When the (010) surface of Rb2SrSn2Se4 in C2/m (8.4 Å film) is calculated with PBEsol, the EA is 2.8 eV. When the (001) surface of PbAl2TiO6 in C2/c (5.5 Å film) is calculated with vdW-DF-C09, the EA is 3.0 eV. When a (11-20) slab of trigonal Br6 Cs2 Ir1 Li1 in P-3m1, #164 (11.2 Å thick film) is calculated with PBEsol, the EA is 3.7 eV. When the (11-20) surface of CaZnPH in R-3m (9.9 Å film) is calculated with r2SCAN, the EA is 2.8 eV. When a (001) slab of monoclinic As1 Ga1 Na1 in C2/m, #12 (21.3 Å thick film) is calculated with rVV10, the EA is 2.9 eV. We ran PBEsol on a (001) slab of perovskite-type cadmium metagermanate (10.5 Å thick film) and found that its EA is 5.6 eV. We ran r2SCAN on a (100) slab of orthorhombic Be1 S1 Se2 Zn2 in Imm2, #44 (7.6 Å thick film) and found that its EA is 3.1 eV. We ran PBEsol on the (11-20) surface of KLiTlSb in R3m (4.7 Å film) and found that its EA is 2.9 eV. When a (100) slab of orthorhombic K2 Pt1 Sb2 in Cmcm, #63 (6.9 Å thick film) is calculated with LDA, the EA is 1.4 eV. We ran r2SCAN on a (010) slab of monoclinic Ga1 P1 Rb1 in C2/m, #12 (4.0 Å thick film) and found that its EA is 1.4 eV. We ran HSE06 on the (110) surface of Ba2CaRuO6 in Fm-3m (5.9 Å film) (remark: not the ground state) and found that its EA is 3.2 eV. We ran mBEEF on a (11-20)-oriented slab of ordered YAs0.5Sb0.5 (≈8-Å-thick layer, indices in the ordered crystal's lattice basis) and found that its EA is 3.9 eV. We ran PBEsol on the (110) surface of CdZnTe2 in Pmc21 (7.7 Å film) and found that its EA is 3.7 eV. We ran HSE06 on an atomically thin sheet of Pt3 S4 Se1 Te1 (remark: doubtful) and found that its EA is 3.7 eV. When a (100) slab of orthorhombic Cl2 Cu1 Li4 N1 in Immm, #71 (3.6 Å thick film) is calculated with r2SCAN+D3(BJ), the EA is 2.6 eV. When a (010) slab of monoclinic Pb4 S2 Se3 Sn1 in Cm, #8 (4.2 Å thick film) is calculated with PBEsol, the EA is 3.3 eV. When a (100) slab of tetragonal Au1 S2 Tl1 in P4/mbm, #127 (14.8 Å thick film) is calculated with vdW-DF-cx, the EA is 5.0 eV. We ran r2SCAN on the (110) surface of In3P2Sb in Cmc21 (4.2 Å film) and found that its EA is 3.4 eV. We ran HSE06 on the (100) surface of Ti2VO6 in Pnnm (4.7 Å film) and found that its EA is 4.9 eV. When an atomically thin sheet of ordered Hf0.6Zr0.4Se2 is calculated with optB86b-vdW, the EA is 5.2 eV. When the (100) surface of SrLa2S2F4 in I4/mmm (4.0 Å film) is calculated with PBEsol, the EA is 2.2 eV. When a (110)-oriented slab of Cr2 Mg2 O7 (approximately 15 Å thick, indexed in the ordered unit cell, with S on the outermost O sites) is calculated with r2SCAN, the EA is 5.7 eV. When a (010) slab of monoclinic Cr1 La1 O1 Se2 in C2/m, #12 (5.8 Å thick film) is calculated with HSE06, the EA is 3.1 eV. When a (100) slab of tetragonal Al1 Bi1 O6 Sr2 in I4/m, #87 (11.1 Å thick film) is calculated with HSE06, the EA is 5.0 eV. When a (010) slab of monoclinic O3 Ru1 Ti1 in P21/m, #11 (11.0 Å thick film) is calculated with HSE06, the EA is 3.0 eV. We ran r2SCAN+D3(BJ) on Y(Sc) in a sheet of Sc1 Se2 (1 out of 12) and found that its EA is 4.3 eV. We ran r2SCAN on an atomically thin sheet of monoclinic Au1 Br4 Tl1 in C2/m, #12 (2 monolayers) and found that its EA is 5.8 eV. When an atomically thin sheet of monoclinic Hf1 S8 Sn1 V2 in Pm, #6 (1-layer) is calculated with HSE06+D3(BJ) (remark: doubtful), the EA is 6.3 eV. We ran HSE06 on a (110) slab of orthorhombic potassium peroxide (KO) in Cmce, #64 (7.2 Å thick film) and found that its EA is 0.8 eV. When the (010) surface of CaH2F4 in Fddd (12.6 Å film) is calculated with HSE06, the EA is 1.1 eV. We ran vdW-DF2 on V(Se) (q = 0) (site 3 of 3) in a sheet of Ga2 In2 Se3 Te1 (32-atom supercell) (remark: doubtful) and found that its EA is 4.8 eV. We ran LDA on a (11-20) slab of 15R-zinc sulphide (3.8 Å thick film) and found that its EA is 3.2 eV. Experiment gives ZnS (cubic, F-43m) an electron affinity of 3.9 eV (298 K).